Task: estimate the r2SCAN+rVV10 result for Ba2RaBr6 (Immm).
Answer: formation enthalpy -2.5 eV atom⁻¹

Q: What does r2SCAN+rVV10 give for AuRbBr3 (C2/m) (NSP calculation)?
A: The formation enthalpy is -1.0 eV atom⁻¹.

Task: estimate the r2SCAN+D4 result for Ge3HS5Cl (P1).
Answer: formation enthalpy -0.4 eV atom⁻¹

Q: What does DFT (r2SCAN) give for CrNbSi (P-62m)?
A: The formation enthalpy is -0.5 eV atom⁻¹.

Q: What does hybrid DFT (HSE06) give for Cs2WO4 (R3m)?
A: The formation enthalpy is -2.1 eV atom⁻¹.

Q: What does DFT (PBE) give for hexagonal sodium bismuthide (P6_3/mmc)?
A: The formation enthalpy is -0.4 eV atom⁻¹.
In experiments on it, the formation enthalpy is -191 kJ/mol.

Task: estimate the r2SCAN+rVV10 result for BeHF (C2/m).
Answer: formation enthalpy -1.7 eV atom⁻¹

Task: estimate the DFT (r2SCAN) result for RhLiH3 (P6_3/mmc).
Answer: formation enthalpy -0.3 eV atom⁻¹